{"compound": "AgCoCuSn", "space_group": "Pmmm", "system": "shear strain of +1.5% between the [010] and [100] directions", "method": "HSE06", "lowest optical phonon frequency at Γ (imaginary shown as negative) [cm-1]": 73.49}
{"compound": "NiRhTa₄", "space_group": "I422", "method": "PBEsol", "density of states N(E) averaged over approximately E_F ± 0.2 eV [states/eV per atom]": 0.855, "arithmetic mean of the Voigt and Reuss shear moduli [GPa]": 79.64, "VRH-averaged elastic modulus E [GPa]": 215.0, "elastic constant C11 [GPa]": 349.1, "elastic constant C12 [GPa]": 213.9, "elastic constant C13 [GPa]": 150.7}
{"compound": "Ag4Cl2IBr", "space_group": "Ama2", "method": "HSE06", "mass density [g/cm³]": 4.806, "avg. NN distance r_NN [Å]": 2.667, "unit-cell parameter a [Å]": 8.864, "b [Å]": 8.846, "unit-cell edge length c [Å]": 12.50}
{"compound": "MgS₂", "space_group": "Pa-3", "method": "LDA", "electron effective mass m* [m₀]": 0.68}
{"compound": "Al₂AuLaPt", "space_group": "P4/nmm", "method": "r2SCAN", "heat of formation [eV atom⁻¹]": -1.0}
{"compound": "C15 uranium dialuminide", "method": "PBEsol", "lowest optical phonon frequency at Γ (imaginary shown as negative) [cm-1]": 25.57}
{"compound": "Cu₂In₂STe₃", "space_group": "C2", "system": "uniaxial ε_[001] = +2.4%, ε_⊥ = 0", "method": "GW (G0W0 from HSE06)", "calculated smallest direct gap [eV]": 0.899}
{"compound": "SOCl₂ (thionyl chloride)", "space_group": "P2₁/c", "system": "under 4 GPa pressure", "method": "rev-vdW-DF2", "calculated E_g [eV]": 3.1}
{"compound": "CoAu3In3Sn", "space_group": "Pmm2", "system": "spins ferromagnetic", "method": "optPBE-vdW", "magnetic moment per atom [μ_B/atom]": 0.1}
{"compound": "Pb3ZrTiRuO9", "space_group": "Amm2", "system": "-1.2% biaxial strain in the (100) plane", "method": "HSE06", "magnetic moment per atom [μ_B/atom]": 0.1}
{"compound": "NaO₆ScSn₂", "space_group": "R3", "method": "PBEsol", "mass density [g/cm³]": 5.501, "avg. NN distance r_NN [Å]": 2.073, "unit-cell parameter a [Å]": 5.438, "unit-cell edge length c [Å]": 14.20, "mean bond length between the Sn site and its 6 nearest neighbours [Å]": 2.087}
{"compound": "Fe4IrGa5", "space_group": "P4/mmm", "method": "r2SCAN", "remark": "doubtful: it includes the strain energy of another functional's geometry", "heat of formation [eV atom⁻¹]": 0.0}
{"compound": "AlIn₅N₇Y", "space_group": "R3m", "system": "(0001) biaxial strain, ε = -1%", "method": "r2SCAN", "elastic strain energy [meV per atom]": 3.594, "avg. in-plane stress (+ = tension) [GPa]": -4.406}
{"compound": "CuGaMn₂N", "space_group": "P4/mmm", "method": "r2SCAN", "remark": "not the ground state", "heat of formation [eV atom⁻¹]": -0.2}
{"compound": "VIr2", "space_group": "Cmcm", "method": "SevenNet-0 (machine-learned potential)", "average volume per atom [Å^3/atom]": 14}
{"compound": "Ba₂Cu₂F₂STe", "space_group": "P4mm", "method": "r2SCAN", "average volume per atom [Å^3/atom]": 21}